First-principles data

* triply charged cation [Fe(C2H7NO)(H2O)5]³⁺ in water, octahedral, sextet, ligand bound by 1 alcohol O, protonated at amine N; ligand, in any protonation state: ethanolamine: ωB97M-V/SMD//B3LYP-D4 with no outer waters intrinsic atomic orbital charge on Fe 1.86 e, intrinsic atomic orbital charge on the ethanolamine ligand 0.50 e, mean intrinsic atomic orbital charge per water ligand 0.13 e, intrinsic atomic orbital charge on the most positive H 0.448 e, spin population on Fe 4.25
* ZnSe (zinc(II) selenide), C in an interstitial position: r2SCAN Bader charge of the C atom (defect charge +2) -0.63 e, Bader charge of the C atom (defect charge +1) -0.75 e, Bader charge of the C atom (defect charge -1) -0.93 e
* first saddle point on the pathway for aqueous-phase Si–N cleavage by H3PO4 in a Si(OH)3–NHSi(OH)3 cluster representing silicon nitride, 3 further explicit waters, etchant at 1 mol/L, associative path; at this point: Si-O forms: ωB97M-V/SMD//B3LYP-D4 Si-N Wiberg bond order (bond to the leaving group) 0.49, intrinsic atomic orbital charge on the central Si 1.87 e, intrinsic atomic orbital charge on the leaving N -0.97 e, Si-O Wiberg bond order (forming bond) 0.20
* cyclo-C(CHCH2)CHCHCHCH adsorbed on Ir(111): rev-vdW-DF2 shortest bond from adsorbate C to surface Ir 2.12 Å, longest C-C bond length within the adsorbate 1.50 Å
* CH3CHCH2* on the Mo/N-terminated β-Mo2N(001) surface: optB88-vdW//rev-vdW-DF2 (remark: the same calculation in rev-vdW-DF2 missed its lab check on binding energies) harmonic free energy of adsorption at 10 Pa (200 °C) -0.10 eV, harmonic free energy of adsorption at 10 Pa (300 °C) 0.19 eV, harmonic free energy of adsorption at 10 Pa (400 °C) 0.47 eV
* clean RuAl(110), C atom (in C5CrO5; bonded to O and Cr, and to 2 Ru of the surface) of reacted Cr(CO)6 (split into C5CrO5 (on Al and Ru) and CO (on Al and Ru)), 1.00 nm⁻² coverage: RPBE ΔSCF on r2SCAN+rVV10 geometries (remark: its lab check passed, but had no case like this; other products may be lower) core-level C 1s binding energy (from the Fermi level, calibrated to one measured line) 285.20 eV
* an O vacancy holding two H in amorphous In-Ga-Zn oxide (In:Ga:Zn = 4:2:3): HSE06 (remark: a learned potential made the glass; not checked against measurements; the RPA puts such levels lower in energy) standard deviation over sites of the transition level (+2/0) 0.16 eV, standard deviation over sites of the transition level (+2/0, after any downhill hop at each charge) 0.23 eV
* a-Si3N4 slab terminated by NH2 (4.3 nm⁻²) and NH (4.3 nm⁻²), RuO4 adsorbed on a full inhibitor layer of benzotriazole (bound by benzotriazole + NH2* → C6H4N3* + NH3; 3.4 per nm²), supercell area of 1.16 nm²: r2SCAN+rVV10 (remark: not checked against measurements; one patch of a glass that a learned potential made; the slab has a lower form) molecular adsorption energy (negative if bound) -0.73 eV
* perovskite-structured GdScO3, film with -2% equibiaxial strain in the (001) plane, P21/m symmetry, axes a_pc ≤ b_pc, monodomain, cell fully clamped, 0 K: LDA (remark: not checked against measurements) mean static permittivity 24.2, static permittivity normal to the film 26.8, static permittivity along a 20.0, static permittivity along b 25.9, static permittivity along c 26.7
* interstitial O in amorphous In-Zn-O with an In/Zn atomic ratio of 1/3, at a site where it rests at charge 0 as a peroxide ion, with O bonded to Zn at 2.06 Å, Zn at 2.06 Å, In at 2.40 Å, and O bonded to Zn at 1.96 Å, Zn at 2.16 Å, Zn at 2.24 Å, Fermi level at the conduction band minimum, against ½O2: DD-PBE0 (remark: a learned potential made the glass; not checked against measurements, and a related check on crystals missed; one site in one model) formation energy (charge 0) 0.75 eV
* diffusion of Al within the plane of the Σ3 (111)/[1-10] symmetric tilt GB of FCC Cu: PBEsol (remark: the same calculation in r2SCAN missed its lab check) segregation energy from its most stable site in bulk Cu (negative if bound) 0.00 eV
* CH3OH* fragmentation step giving CH3* + OH* on an Rh(111) slab: harmonic transition-state theory on RPBE//rev-vdW-DF2 log10 of the forward rate constant in s⁻¹ (200 °C) -7.5, log10 of the forward rate constant in s⁻¹ (300 °C) -3.9, log10 of the forward rate constant in s⁻¹ (400 °C) -1.4, log10 of the backward rate constant in s⁻¹ (300 °C, per site at unit coverages) -2.5, log10 of the reaction probability per collision from the gas (300 °C) -20.1
* an extra Al atom in phosphosilicate glass with one P to eight Si, charge 0, mean over cells' lowest sites: PBEsol on r2SCAN geometries (remark: not checked against measurements; the glass is a bond-switching model; charge or spin leaves the guest in some cells) solution energy (against bulk Al) -0.99 eV, solution energy (against a free Al atom) -4.80 eV
* amorphous InGaZnO_x (In/Ga/Zn molar ratio 1/1/4), O atom (neighbours Ga at 1.94 Å (which has 5 O), Zn at 2.00 Å (4 O), Zn at 2.11 Å (5 O), In at 2.11 Å (5 O)), pristine structure from quench run 1, 1 eV line broadening, absolute energy scale set by the measured peak of ZnO: LAK with a full core hole on r2SCAN geometries (remark: such values missed their lab check; a learned potential made the glass) onset of the O K-edge absorption (where the cross-section reaches 0.25 Mb) 531.89 eV, centroid of the O K-edge absorption (over 528 to 548 eV) 538.70 eV, peak energy of the O K-edge absorption (1st of 2 peaks) 535.7 eV, peak energy of the O K-edge absorption (2nd of 2 peaks) 538.1 eV
* gaseous CH2⁻, doublet, anion of: methylene: ωB97X-D3(BJ) Hirshfeld charge on the C atom -0.80 e, Hirshfeld charge on each H atom -0.10 e, Hirshfeld spin population on the C atom 0.87, Hirshfeld spin population on each H atom 0.06
* aluminum on the indium site near the interface of a-HfO2 on a-In2O3, 3.0 Å into the a-In2O3 from interface 1: r2SCAN (remark: one site in one model; a metastable level in HSE06; the glass itself may hold the carrier; the same calculation in HSE06 missed its lab check) transition level above valence band of amorphous In2O3 (+1/0) 0.33 eV
* CH3NH2 adsorbed on the N-terminated (10-11) surface of ε-TaN: r2SCAN+rVV10//rev-vdW-DF2 (remark: the same calculation in rev-vdW-DF2 missed its lab check) adsorption energy (negative if bound) -2.04 eV, formation energy (against CH4(g), NH3(g) and H2(g)) -0.89 eV
* 2H-MoSe2 [P63/mmc], interstitial C: r2SCAN+rVV10 (remark: the spin is unsure; a lower state may be missing) unpaired electrons (charge 0) 0.0, unpaired electrons (charge -1) 1, unpaired electrons (charge -2) 0.0, local moment on the C atom (charge -1, in its PAW sphere) 0.02 μB
* isolated neutral Cr–Ir diatomic system, lowest-energy spin-unrestricted solution found: scalar-relativistic Hartree-Fock (remark: unlike r2SCAN's) net number of unpaired spins (0.5 Å apart) 5
* α-cristobalite SiO2(101) surface with 4.9 single silanol groups per nm², F atom (bonded to Si of the surface) of reacted ClF3 (split into ClF2HO (with OH from the slab, with no bond to the surface) and F (on Si)), 0.61 nm⁻² coverage: PBEsol ΔSCF on r2SCAN+rVV10 geometries (remark: not checked against measurements; other products may be lower) core-level F 1s binding-energy shift (relative to F bonded to Cl in gaseous ClF3, the mean over its unlike such atoms) -0.75 eV
* Zr-on-Hf substitutional defect at a head-to-tail 90° domain wall parallel to (011) in polar o-phase (Pca21) Hf0.5Zr0.5O2, a twin that exchanges b and c, by the operation (a,c,b), cations ordered in planes that alternate along a, charge 0, defect at (0, 0, 0) of the non-polar parent's cell, one defect per 75 Å² of wall, wall moving with oxygen staying in its cation tetrahedron: r2SCAN on r2SCAN+rVV10 geometries (remark: not checked against measurements) barrier for the wall to step through the defect (easier direction) 0.049 eV, barrier for the wall to step through the defect (harder direction) 0.062 eV, highest overall climb for the wall to pass the defect (easier direction) 0.064 eV, highest overall climb for the wall to pass the defect (harder direction) 0.066 eV, barrier for the same area of wall without the defect 0.054 eV
* clean Ru(0001), reaction HfCl4 → HfCl3* + Cl* at a full inhibitor layer of ethanethiol (bound by EtSH → C2H5S* + ½ H2; 6.3 per nm²), cell footprint 1.57 nm², gas pressure set to 10 Pa: transition-state theory on rev-vdW-DF2//r2SCAN+rVV10 (remark: not checked against measurements; a higher saddle may lie on the way; from a constrained structure, not a true saddle; the inhibitors move aside, over an unknown barrier; with estimated vibrations) log10 of the net rate per site in s⁻¹, ignoring competing reactions (150 °C) -35.3, log10 of the net rate per site in s⁻¹, ignoring competing reactions (250 °C) -28.7, log10 of the net rate per site in s⁻¹, ignoring competing reactions (350 °C) -24.4
* OH-covered (0001) face of α-Al2O3 bearing 15.3 bridging OH groups per square nanometre, ordered monolayer of the aminosilane C14H16F17NSi (O-H* + R-SiMe2(NMe2) → O-SiMe2R* + HNMe2, R = 1H,1H,2H,2H-perfluorodecyl), 2-molecule cell, 2.56 molecules/nm²: rev-vdW-DF2 number of gauche bonds in the tails 0 per cell, mean number of bonds to the surface 1 per molecule, mean bond length from the molecule's Si to the surface's O 1.67 Å
* amorphous indium gallium oxide with an atomic In:Ga ratio of 3:1, O atom (bonded to 4 In; 3.73 Å from the defect) at interstitial H (charge -1; as H on metal; nearest metals In at 1.8 Å, In at 1.9 Å, Ga at 2.8 Å, Ga at 3.2 Å and In at 3.5 Å): LAK on r2SCAN geometries (remark: such values missed their lab check; a learned potential made the glass; usually not the lowest form at this charge) quadrupole coupling C_Q of ¹⁷O 2.49 MHz
* clean Co(0001), MoCl5 adsorbed on a full inhibitor layer of 3-hexyne (bound by hexyne → C6H9* + ½ H2; 3.4 per nm²), less one molecule per cell,, cell footprint 1.47 nm², gas pressure set to 10 Pa: transition-state theory on r2SCAN+rVV10 (remark: not checked against measurements; with estimated vibrations) log10 of the equilibrium fractional coverage by the intact molecule, ignoring reactions (400 °C) 0.0
* gaseous Al(N(CH3)2)2Br: PBE0-D3(BJ) Al-Br distance (centre to ligand) 2.26 Å, Al-N distance (centre to ligand) 1.766 Å, intrinsic atomic orbital charge on the central Al 1.07 e, Bader charge on the central Al 2.39 e
* atomic Si adsorbed on Ni-terminated δ-Ni2Si(100) (axes b < a < c), A = 1.05 nm²: RPBE//rev-vdW-DF2 (remark: not checked against measurements) mean formation energy per adsorbate (1.0 per nm², against SiH4(g) and H2(g)) -0.51 eV, mean formation energy per adsorbate (3.8 per nm², against SiH4(g) and H2(g)) -0.46 eV, mean formation energy per adsorbate (7.6 per nm², against SiH4(g) and H2(g)) -0.40 eV, mean formation energy per adsorbate (9.6 per nm², against SiH4(g) and H2(g)) -0.34 eV, mean formation energy per adsorbate (11.5 per nm², against SiH4(g) and H2(g)) -0.32 eV, mean formation energy per adsorbate (13.4 per nm², against SiH4(g) and H2(g)) -0.27 eV
* reaction MoH2Cp2* + O* → MoH2(Cp)* + cyclo[CH(O)CHCHCHCH]* on Mo(110) precovered with 11.4 O per nm², A = 1.75 nm²: harmonic transition-state theory on rev-vdW-DF2 (remark: this method missed its lab check on clean surfaces' barriers; the layer rearranges into a lower form than its reference; the layer has a lower arrangement that the search missed; the barrier may be far too high, as the path may not begin at the reactant's lowest pose; the barrier may be too low, as DFT didn't follow the whole path; DFT didn't follow the whole path; may be too fast, as any rise to the separated fragments isn't counted) log10 of the forward rate constant in s⁻¹ (200 °C, per site at unit coverages) -5.6, log10 of the forward rate constant in s⁻¹ (300 °C, per site at unit coverages) -2.2, log10 of the forward rate constant in s⁻¹ (400 °C, per site at unit coverages) 0.2
* the reaction H2* → 2 H* on Si-terminated CoSi2(111) precovered with 16.1 Si per nm², 1.12 nm² cell: RPBE//rev-vdW-DF2 activation barrier from the adsorbed reactant 0.88 eV, reverse activation barrier from the separately adsorbed products 1.51 eV, energy of the transition state relative to the gas-phase reactant 0.90 eV
* Ni cluster with 5 atoms on a free-standing MoS2 single layer containing V_S at one in 16 top S sites: r2SCAN+rVV10 (remark: this method missed its lab check; reactions weren't searched for, so a lower one may exist) energy of a form that breaks surface bonds, relative to the lowest intact form -0.68 eV
* the gas-phase dissociation GeH2Me2 → GeH2Me + CH3: PBE0-D3(BJ)//ωB97X-D3(BJ) (remark: not checked against measurements) bond dissociation energy at 0 K 3.28 eV
* bare C54-TiSi2(001), etch step CH3Cl(g) → CH3 (on 1 Ti) + Cl (on 1 Ti) (CH3Cl breaking its C-Cl bond), cell area 1.57 nm²: RPBE//r2SCAN+rVV10 (remark: not checked against measurements; the surface is metastable, as it has a lower form) adsorption energy before reaction (negative if bound) -0.19 eV, reaction energy (from the separated reactants to the product) -1.77 eV